[r2SCAN+rVV10] hexagonal Ni7Co in P-6m2, hexagonal, neutral Co on the Ni site (site 3 of 3), 24-atom supercell, Ni-rich conditions (remark: doubtful: it includes the strain energy of another functional's geometry): ΔEf = -0.46 eV